Computed values

* TaNbNi intermetallic (Cmmm): N12 mean density of states in a window of roughly ±0.4 eV centred on E$_F$ 0.861 states/eV per atom, highest zone-center phonon frequency of the computed cell 248.7 cm⁻¹
* copper mercury indium sulfide CuHgInS$_3$ (P1): r2SCAN meta-GGA highest zone-center phonon frequency of the computed cell 322.2 cm⁻¹
* lithium rubidium potassium antimonide LiRbKSb (F$\bar{4}$3m): PET-OMat-S+D3(BJ) (machine-learned potential) (remark: without LO-TO splitting) highest phonon wavenumber at q = 0 (without LO–TO splitting) 140 cm⁻¹
* B1 indium monophosphide, uniaxially strained by -1.5% along [111]: HSE06 hybrid DFT mean density of states in a window of roughly ±0.2 eV centred on E$_F$ 0.436 states/eV per atom, ⟨v$_F$⟩ 7.687 10⁵ m/s, E$_{strain}$ 1.146 meV per atom, σ (uniaxial, tension positive) -1.332 GPa
* Hf$_2$RuAl$_3$ intermetallic (R$\bar{3}$m): PET-OMAD-S (machine-learned potential) shear modulus (VRH average) 67.84 GPa, aggregate Young's modulus Y (VRH) 174.1 GPa, C$_{11}$ 215.8 GPa, C$_{12}$ 102.1 GPa, C$_{13}$ 83.10 GPa, C$_{33}$ 237.9 GPa
* BaCaMgTe3 (Cmcm), +3% biaxial strain in the (100) plane: r2SCAN meta-GGA distance from barium to the furthest atom in its first coordination sphere 3.606 Å, out-of-plane strain ε$_⊥$ for the (100) orientation -1.519 %
* Nd2AuZnSi2 (P-6m2), at 6 GPa: HSE06 hybrid DFT (remark: doubtful: the run may have ended in a false, metastable or unconverged electronic or spin state) maximum spin magnetic moment on a single atom 3.498 μ_B
* MgCdPtO4 (Imma): SevenNet-l3i5 (machine-learned potential) shear modulus (VRH average) 36.57 GPa, aggregate Young's modulus Y (VRH) 99.94 GPa, highest zone-center phonon frequency of the computed cell 597.7 cm⁻¹, Poisson's ratio (Hill) 0.366, speed of sound (longitudinal, polycrystalline) 4.839 km/s, v$_t$ (polycrystal) 2.222 km/s
* CsBeAs (P4/nmm): vdW-DF3-opt1 electron band mass 0.47 mₑ
* InAgCu2Sn8 (I4/mmm): r2SCAN meta-GGA theoretical E$_g$ 0.00 eV
* sodium potassium bromide NaK$_2$Br$_3$ (I4/mmm): DFT (PBEsol) bulk elastic modulus 17 GPa
* LiNbOsSn intermetallic (F$\bar{4}$3m): N12 V/N 15.4 Å³/atom